Simulation summary

| compound | symmetry | method | remark | K0 [GPa] |
|---|---|---|---|---|
| TiTaCN | R-3m | PBEsol | - | 303 |
| Rb2LuGaBr5Cl | P1 | PET-OMAD-S (machine-learned potential) | doubtful: the cell is unstable against strain in DFT | 19 |